Relaxed structures from a DFT study of Te on Sb's site at the Ga core of the 30° Shockley partial in GaSb (F-43m)

They can include metastable forms and reference structures, such as a clean host or a free molecule. Learned potentials proposed many of the starting structures, and made any amorphous part.

The defect in the dipole's cell (Ga288Sb287Te, charge +1), relaxed in r2SCAN:
576
Lattice="23.1983 -21.2788 1.0439 21.9976 21.2788 -0.9209 0 0 17.3492" pbc="T T T"
Sb 13.514 10.181 -0.388
Ga 31.078 11.067 -0.313
Sb 18.603 6.634 -0.198
Sb 26.131 6.622 -0.163
Ga 21.111 7.511 -0.163
Ga 28.627 7.503 -0.222
Sb 21.088 10.167 -0.176
Sb 28.595 10.155 -0.226
Ga 16.036 11.059 -0.249
Ga 23.593 11.052 -0.17
Sb 16.067 13.721 -0.219
Ga 26.097 14.593 -0.164
Sb 23.709 3.082 -0.078
Ga 18.669 3.98 -0.126
Ga 26.201 3.968 -0.105
Sb 23.597 13.707 -0.132
Ga 18.587 14.601 -0.144
Sb 26.123 17.247 -0.084
Sb 18.658 17.257 -0.055
Ga 21.18 18.159 -0.027
Sb 14.02 -0.484 0.149
Ga 16.462 0.447 0.058
Ga 23.827 0.428 0.052
Ga 14.039 -3.146 0.304
Ga 29.063 -3.096 0.264
Sb 31.69 -7.501 0.433
Sb 34.225 -3.875 0.433
Ga 11.614 -6.828 0.501
Ga 34.207 -6.56 0.534
Sb 11.63 -4.215 0.508
Sb 9.082 -7.581 0.641
Ga 6.612 -3.128 0.773
Ga 36.771 -3.033 0.929
Sb 6.652 -0.451 0.934
Ga 4.216 0.483 1.046
Sb 44.598 -0.456 1.181
Ga 42.121 0.446 1.246
Sb 4.568 3.123 1.305
Sb 36.934 -0.39 1.406
Ga 7.123 3.99 1.375
Sb 7.179 6.652 1.479
Ga 37.318 4.055 1.622
Sb 37.355 6.693 1.657
Ga 9.715 7.502 1.691
Sb 12.359 3.044 1.83
Sb 34.832 3.22 1.825
Ga 32.363 7.564 1.798
Sb 32.342 10.202 1.827
Ga 12.253 11.101 1.752
Ga 14.864 3.974 1.947
Sb 14.807 6.634 1.861
Sb 29.889 6.634 1.936
Ga 17.322 7.517 1.95
Sb 17.308 10.176 1.932
Sb 10.369 -0.674 2.003
Ga 29.948 3.978 2.005
Sb 22.376 6.621 2.01
Ga 24.877 7.503 2.005
Sb 24.847 10.157 1.99
Ga 27.346 11.041 1.95
Ga 19.818 11.061 1.983
Sb 19.842 13.716 2.026
Sb 27.336 13.69 1.983
Ga 22.351 14.604 2.042
Sb 32.519 -0.435 2.131
Sb 19.941 3.088 2.065
Sb 27.464 3.087 2.065
Ga 22.442 3.966 2.076
Sb 22.404 17.258 2.134
Ga 24.912 18.156 2.111
Sb 25.13 -0.454 2.211
Ga 20.096 0.438 2.242
Ga 27.622 0.432 2.168
Ga 22.766 -17.266 2.348
Sb 17.609 -0.452 2.288
Ga 12.737 0.437 2.262
Sb 20.263 -18.168 2.382
Sb 22.834 -14.611 2.429
Ga 25.344 -13.725 2.44
Ga 22.83 -6.643 2.44
Sb 22.77 -3.989 2.37
Ga 17.755 -3.106 2.395
Ga 25.271 -3.107 2.375
Ga 17.849 -13.709 2.494
Sb 17.853 -11.06 2.52
Sb 25.369 -11.067 2.472
Ga 20.352 -10.178 2.472
Ga 27.884 -10.186 2.519
Sb 20.329 -7.525 2.455
Sb 27.876 -7.527 2.492
Ga 15.316 -6.663 2.536
Sb 15.274 -4.009 2.482
Sb 30.351 -3.978 2.477
Ga 32.859 -3.052 2.529
Ga 30.39 -6.638 2.574
Ga 10.341 -3.263 2.614
Sb 32.941 -11.096 2.685
Ga 12.851 -10.222 2.661
Sb 12.836 -7.58 2.694
Sb 35.474 -7.499 2.739
Ga 34.809 0.707 2.661
Ga 7.831 -6.711 2.826
Sb 7.845 -4.069 2.886
Ga 38.004 -6.648 2.98
Ga 8.114 0.454 2.993
Sb 38.063 -3.989 3.071
Ga 40.611 -3.126 3.167
Sb 3.052 -0.456 3.219
Ga 0.579 0.457 3.286
Sb 40.89 -0.472 3.401
Ga 38.422 0.394 3.502
Sb 8.434 3.07 3.53
Sb 38.54 3.085 3.733
Ga 36.114 7.558 3.846
Ga 10.999 3.885 3.922
Sb 10.993 6.575 3.893
Ga 33.627 4.17 3.985
Sb 33.591 6.777 3.979
Ga 13.511 7.502 4.001
Sb 13.514 10.181 3.951
Ga 31.097 11.056 4.022
Sb 18.593 6.623 4.133
Ga 28.641 7.517 4.112
Sb 21.103 10.156 4.145
Sb 28.599 10.167 4.109
Ga 16.034 11.07 4.081
Sb 16.055 13.733 4.123
Sb 16.148 3.087 4.16
Sb 31.21 3.091 4.157
Ga 18.663 3.965 4.212
Ga 26.206 3.965 4.23
Sb 26.146 6.622 4.166
Ga 21.1 7.498 4.163
Ga 23.603 11.064 4.155
Sb 23.611 13.716 4.195
Ga 18.577 14.601 4.192
Ga 26.118 14.601 4.169
Sb 26.161 17.258 4.247
Ga 31.276 0.409 4.31
Sb 23.713 3.088 4.256
Sb 18.64 17.257 4.298
Ga 21.159 18.156 4.316
Sb 21.394 -0.452 4.396
Sb 28.806 -0.456 4.391
Ga 16.293 0.441 4.427
Ga 23.878 0.434 4.374
Sb 24 -18.16 4.511
Ga 26.521 -17.26 4.526
Ga 21.51 -3.106 4.529
Sb 13.792 -0.478 4.543
Ga 19.022 -17.272 4.57
Sb 19.084 -14.615 4.643
Sb 26.595 -14.604 4.614
Ga 21.584 -13.725 4.606
Sb 21.599 -11.068 4.638
Ga 24.105 -10.185 4.637
Sb 24.088 -7.529 4.618
Ga 26.597 -6.651 4.646
Ga 19.077 -6.647 4.626
Sb 19.019 -3.994 4.561
Sb 26.542 -3.996 4.567
Ga 14.012 -3.127 4.645
Ga 29.048 -3.101 4.608
Ga 29.119 -13.724 4.68
Sb 29.156 -11.06 4.702
Ga 16.607 -10.183 4.7
Sb 16.584 -7.534 4.69
Sb 14.121 -11.088 4.795
Ga 31.68 -10.176 4.825
Sb 31.695 -7.5 4.769
Ga 11.551 -6.652 4.848
Sb 34.244 -3.877 4.767
Ga 34.214 -6.561 4.867
Sb 11.525 -3.982 4.861
Sb 9.075 -7.575 4.978
Ga 6.674 -3.14 5.103
Ga 36.812 -3.077 5.243
Sb 6.919 -0.475 5.21
Ga 34.898 0.701 5.174
Ga 4.42 0.455 5.336
Sb 44.511 -0.456 5.553
Ga 42.032 0.45 5.634
Sb 4.596 3.112 5.632
Sb 37.182 -0.461 5.689
Ga 7.138 3.982 5.694
Sb 7.191 6.646 5.803
Ga 37.345 4.06 5.917
Sb 37.365 6.696 5.991
Ga 9.722 7.502 6.021
Sb 34.875 3.199 6.074
Ga 12.25 11.104 6.088
Sb 12.321 3.026 6.188
Sb 14.792 6.617 6.204
Ga 32.358 7.574 6.183
Sb 32.342 10.21 6.186
Ga 19.775 11.088 6.236
Ga 14.846 3.949 6.292
Ga 29.941 3.982 6.304
Sb 22.388 6.625 6.329
Sb 29.885 6.637 6.275
Ga 17.312 7.497 6.28
Ga 24.895 7.491 6.339
Sb 24.847 10.144 6.31
Sb 17.287 10.159 6.274
Ga 27.351 11.038 6.293
Sb 27.33 13.685 6.327
Sb 32.746 -0.377 6.412
Sb 19.947 3.088 6.399
Sb 27.459 3.085 6.405
Ga 22.446 3.96 6.417
Sb 19.849 13.731 6.368
Ga 22.366 14.607 6.365
Ga 24.924 18.161 6.434
Ga 20.124 0.436 6.538
Sb 22.414 17.261 6.46
Sb 17.644 -0.456 6.558
Sb 25.096 -0.459 6.577
Ga 27.574 0.43 6.551
Sb 20.248 -18.165 6.725
Ga 22.756 -17.264 6.691
Sb 22.766 -3.991 6.713
Ga 17.758 -3.11 6.719
Ga 25.266 -3.111 6.715
Sb 22.828 -14.609 6.769
Ga 17.857 -13.706 6.826
Ga 25.338 -13.717 6.781
Sb 25.369 -11.06 6.81
Ga 20.353 -10.177 6.813
Sb 20.327 -7.525 6.799
Sb 27.886 -7.517 6.829
Ga 22.827 -6.645 6.781
Sb 15.278 -4.013 6.801
Sb 30.374 -3.957 6.808
Ga 12.571 0.42 6.763
Sb 17.856 -11.057 6.86
Ga 27.886 -10.178 6.859
Ga 15.324 -6.666 6.861
Ga 30.403 -6.622 6.908
Ga 32.888 -3.013 6.85
Sb 32.941 -11.097 7.02
Ga 12.853 -10.224 6.962
Sb 12.841 -7.585 6.958
Sb 35.466 -7.496 7.08
Ga 10.311 -3.259 7.14
Ga 7.827 -6.723 7.171
Ga 37.992 -6.641 7.33
Sb 7.821 -4.084 7.26
Sb 38.041 -3.98 7.438
Ga 40.584 -3.111 7.517
Sb 3.109 -0.449 7.479
Ga 7.941 0.479 7.499
Ga 0.632 0.458 7.563
Sb 10.293 -0.667 7.751
Sb 40.766 -0.449 7.796
Ga 38.278 0.485 7.942
Sb 8.394 3.091 7.887
Sb 38.511 3.143 8.085
Sb 10.982 6.582 8.235
Ga 36.112 7.564 8.18
Ga 10.977 3.896 8.272
Ga 33.643 4.007 8.297
Sb 33.628 6.664 8.304
Ga 13.505 7.503 8.343
Sb 13.508 10.181 8.286
Sb 28.597 10.153 8.449
Ga 16.025 11.069 8.426
Ga 31.082 11.068 8.362
Sb 16.171 3.089 8.497
Sb 31.177 3.119 8.483
Ga 18.677 3.974 8.549
Sb 18.583 6.638 8.478
Sb 26.14 6.616 8.511
Ga 21.116 7.409 8.512
Ga 28.635 7.502 8.453
Te 21.087 10.169 8.498
Ga 23.695 11.081 8.506
Sb 16.059 13.727 8.455
Sb 23.586 13.725 8.543
Ga 18.575 14.609 8.532
Ga 26.105 14.589 8.511
Ga 31.404 0.476 8.554
Sb 23.711 3.08 8.596
Ga 26.206 3.961 8.569
Sb 26.121 17.245 8.59
Sb 18.656 17.263 8.62
Ga 21.181 18.158 8.648
Sb 21.339 -0.455 8.747
Sb 28.912 -0.447 8.689
Ga 16.465 0.449 8.733
Ga 23.828 0.424 8.727
Sb 24.011 -18.16 8.838
Sb 14.021 -0.48 8.824
Ga 19.018 -17.268 8.916
Ga 26.532 -17.263 8.851
Sb 26.601 -14.606 8.941
Ga 21.581 -13.724 8.947
Sb 19.004 -3.991 8.901
Sb 26.553 -3.987 8.902
Ga 21.497 -3.107 8.868
Ga 29.063 -3.097 8.939
Sb 19.08 -14.611 8.984
Ga 29.126 -13.734 9.01
Sb 21.603 -11.067 8.976
Sb 29.157 -11.067 9.037
Ga 16.595 -10.187 9.038
Ga 24.109 -10.182 8.976
Sb 16.568 -7.535 9.03
Sb 24.096 -7.525 8.955
Ga 19.063 -6.645 8.966
Ga 26.606 -6.644 8.981
Ga 14.041 -3.144 8.979
Sb 14.097 -11.066 9.132
Sb 31.689 -7.501 9.108
Sb 34.224 -3.874 9.107
Ga 31.679 -10.179 9.161
Ga 11.616 -6.827 9.175
Ga 34.205 -6.559 9.209
Sb 11.632 -4.213 9.183
Sb 9.083 -7.581 9.316
Ga 6.612 -3.131 9.447
Ga 36.768 -3.032 9.603
Sb 6.651 -0.453 9.608
Ga 4.216 0.482 9.721
Sb 44.597 -0.456 9.856
Ga 42.121 0.447 9.921
Sb 4.568 3.123 9.98
Ga 7.123 3.99 10.05
Sb 36.933 -0.389 10.081
Sb 7.179 6.651 10.153
Ga 37.317 4.055 10.296
Sb 37.356 6.693 10.332
Ga 9.715 7.502 10.366
Ga 12.251 11.102 10.429
Sb 12.36 3.044 10.505
Sb 34.832 3.22 10.5
Sb 14.804 6.633 10.538
Ga 32.366 7.563 10.473
Sb 32.344 10.202 10.501
Ga 14.865 3.972 10.625
Sb 29.892 6.633 10.613
Ga 17.321 7.506 10.645
Sb 17.291 10.165 10.602
Ga 27.352 11.042 10.623
Sb 10.37 -0.674 10.678
Sb 19.941 3.087 10.744
Sb 27.466 3.085 10.742
Ga 22.442 3.959 10.75
Ga 29.951 3.977 10.68
Sb 22.386 6.624 10.71
Ga 24.892 7.491 10.68
Sb 24.848 10.146 10.691
Sb 19.844 13.735 10.697
Sb 27.336 13.691 10.662
Ga 22.36 14.608 10.737
Sb 32.519 -0.435 10.806
Ga 27.623 0.43 10.843
Ga 19.775 11.088 10.751
Sb 22.403 17.261 10.811
Ga 24.913 18.155 10.788
Sb 25.132 -0.456 10.886
Ga 12.738 0.437 10.937
Ga 20.097 0.435 10.917
Ga 22.767 -17.266 11.023
Sb 22.77 -3.989 11.045
Ga 25.272 -3.109 11.049
Sb 17.61 -0.452 10.963
Sb 20.263 -18.167 11.056
Sb 22.834 -14.611 11.104
Ga 25.344 -13.725 11.115
Sb 25.369 -11.067 11.147
Ga 20.352 -10.178 11.147
Sb 20.33 -7.525 11.13
Ga 22.83 -6.643 11.114
Ga 17.756 -3.106 11.07
Ga 17.85 -13.709 11.169
Sb 17.854 -11.06 11.195
Ga 27.883 -10.186 11.194
Sb 27.876 -7.527 11.167
Ga 15.317 -6.663 11.21
Ga 30.39 -6.638 11.25
Sb 15.275 -4.008 11.156
Sb 30.35 -3.978 11.152
Ga 32.859 -3.052 11.204
Ga 12.853 -10.221 11.335
Ga 10.341 -3.263 11.289
Ga 34.808 0.708 11.336
Sb 32.939 -11.096 11.36
Sb 12.838 -7.58 11.368
Sb 35.472 -7.498 11.414
Ga 7.833 -6.712 11.501
Sb 7.844 -4.07 11.562
Ga 38 -6.646 11.66
Sb 38.061 -3.987 11.745
Ga 8.114 0.453 11.667
Ga 40.609 -3.122 11.843
Sb 3.052 -0.457 11.894
Ga 0.579 0.456 11.961
Sb 40.889 -0.47 12.075
Ga 38.421 0.395 12.178
Sb 8.433 3.069 12.204
Sb 38.539 3.086 12.408
Ga 36.114 7.558 12.521
Ga 10.999 3.884 12.598
Sb 10.993 6.575 12.568
Sb 13.516 10.181 12.623
Ga 33.627 4.171 12.66
Sb 33.591 6.778 12.655
Ga 13.511 7.502 12.682
Ga 31.097 11.055 12.694
Sb 16.148 3.086 12.837
Sb 31.21 3.091 12.833
Sb 18.593 6.622 12.824
Ga 28.641 7.516 12.786
Sb 21.102 10.155 12.849
Sb 28.599 10.167 12.785
Ga 16.035 11.069 12.774
Sb 16.055 13.732 12.798
Ga 26.117 14.601 12.85
Sb 23.714 3.087 12.932
Ga 18.662 3.964 12.893
Ga 26.206 3.965 12.904
Sb 26.146 6.621 12.851
Ga 21.1 7.497 12.863
Ga 23.602 11.063 12.855
Sb 23.61 13.715 12.885
Ga 18.576 14.6 12.884
Sb 26.161 17.258 12.925
Ga 23.879 0.433 13.046
Ga 31.276 0.409 12.986
Sb 18.639 17.257 12.969
Ga 21.158 18.156 12.996
Sb 21.394 -0.453 13.071
Sb 28.806 -0.456 13.067
Ga 16.293 0.441 13.103
Sb 24 -18.16 13.185
Ga 19.022 -17.272 13.245
Ga 26.521 -17.26 13.201
Sb 19.019 -3.994 13.236
Sb 26.542 -3.996 13.242
Ga 21.51 -3.106 13.204
Sb 13.792 -0.478 13.219
Sb 19.084 -14.615 13.318
Sb 26.595 -14.604 13.288
Ga 21.584 -13.725 13.281
Sb 21.599 -11.068 13.313
Ga 24.105 -10.184 13.312
Sb 24.088 -7.529 13.293
Ga 26.597 -6.651 13.321
Ga 19.078 -6.647 13.301
Ga 14.012 -3.128 13.32
Ga 29.048 -3.101 13.283
Ga 29.119 -13.723 13.355
Sb 29.156 -11.059 13.377
Ga 16.607 -10.183 13.375
Sb 16.584 -7.534 13.364
Sb 31.695 -7.5 13.444
Sb 34.243 -3.877 13.442
Sb 14.121 -11.088 13.47
Ga 31.68 -10.176 13.5
Ga 11.551 -6.652 13.522
Ga 34.214 -6.561 13.544
Sb 11.525 -3.982 13.536
Sb 9.075 -7.576 13.653
Ga 6.674 -3.141 13.779
Ga 34.897 0.701 13.849
Ga 36.811 -3.076 13.92
Sb 6.919 -0.475 13.885
Ga 4.419 0.455 14.011
Sb 44.51 -0.456 14.228
Ga 42.032 0.45 14.309
Sb 4.596 3.112 14.306
Sb 37.182 -0.46 14.364
Ga 7.138 3.982 14.368
Sb 7.191 6.646 14.477
Ga 37.345 4.06 14.593
Sb 34.874 3.199 14.749
Sb 37.365 6.696 14.666
Ga 9.722 7.502 14.697
Ga 12.254 11.103 14.765
Sb 12.32 3.025 14.862
Sb 14.794 6.617 14.881
Ga 32.356 7.575 14.857
Sb 17.305 10.167 14.945
Sb 32.339 10.21 14.86
Ga 14.844 3.95 14.969
Ga 29.939 3.983 14.979
Sb 22.379 6.622 15.03
Sb 29.882 6.638 14.951
Ga 17.313 7.506 14.974
Ga 24.88 7.502 15.014
Sb 24.846 10.155 15.011
Ga 27.345 11.036 14.967
Ga 19.816 11.054 15.007
Sb 19.846 13.709 15.038
Sb 27.33 13.684 15.006
Sb 32.746 -0.377 15.087
Sb 19.947 3.088 15.079
Sb 27.456 3.087 15.082
Ga 22.446 3.966 15.09
Ga 22.355 14.603 15.059
Sb 22.413 17.257 15.137
Ga 24.921 18.161 15.111
Sb 17.644 -0.458 15.233
Ga 20.123 0.437 15.213
Ga 27.573 0.432 15.226
Sb 25.095 -0.458 15.252
Sb 20.248 -18.165 15.4
Ga 22.756 -17.264 15.366
Sb 22.828 -14.609 15.444
Sb 22.766 -3.991 15.388
Ga 17.757 -3.111 15.394
Ga 25.266 -3.11 15.39
Ga 12.57 0.42 15.438
Ga 17.857 -13.706 15.501
Ga 25.338 -13.717 15.455
Sb 17.855 -11.057 15.535
Sb 25.37 -11.059 15.484
Ga 20.353 -10.177 15.488
Ga 27.886 -10.177 15.534
Sb 20.327 -7.525 15.474
Sb 27.886 -7.516 15.504
Ga 15.322 -6.667 15.535
Ga 22.827 -6.645 15.456
Sb 15.277 -4.014 15.476
Sb 30.374 -3.956 15.483
Ga 32.888 -3.013 15.526
Ga 12.851 -10.225 15.636
Sb 12.84 -7.585 15.633
Ga 30.404 -6.621 15.583
Sb 32.944 -11.097 15.694
Sb 35.469 -7.497 15.755
Ga 7.825 -6.723 15.846
Ga 10.31 -3.259 15.814
Sb 7.82 -4.084 15.935
Ga 37.996 -6.644 16.01
Sb 38.043 -3.982 16.112
Ga 40.586 -3.114 16.193
Sb 3.108 -0.449 16.154
Ga 0.632 0.458 16.238
Ga 7.941 0.48 16.173
Sb 10.292 -0.667 16.426
Sb 40.767 -0.451 16.471
Ga 38.279 0.484 16.617
Sb 8.394 3.092 16.561
Sb 38.511 3.142 16.76
Ga 10.976 3.896 16.947
Sb 10.982 6.582 16.909
Ga 36.11 7.564 16.855
Ga 33.642 4.008 16.971
Sb 33.626 6.665 16.979
Ga 13.504 7.504 17.017
Ga 31.403 0.477 17.229
Sb 16.168 3.085 17.171
Sb 31.175 3.12 17.158
Sb 21.338 -0.454 17.422
Sb 28.911 -0.446 17.364
Sb 24.012 -18.16 17.513
Ga 26.532 -17.262 17.525
Ga 21.496 -3.106 17.542
Ga 19.019 -17.268 17.59
Sb 26.601 -14.606 17.616
Ga 21.581 -13.724 17.622
Sb 24.096 -7.525 17.63
Ga 19.062 -6.645 17.64
Sb 19.003 -3.991 17.576
Sb 26.553 -3.985 17.577
Sb 19.08 -14.611 17.659
Ga 29.127 -13.734 17.685
Sb 21.603 -11.067 17.651
Sb 29.159 -11.067 17.712
Ga 16.593 -10.187 17.713
Ga 24.109 -10.181 17.651
Sb 16.567 -7.535 17.705
Ga 26.605 -6.642 17.656
Sb 14.095 -11.066 17.807
Ga 31.681 -10.179 17.835
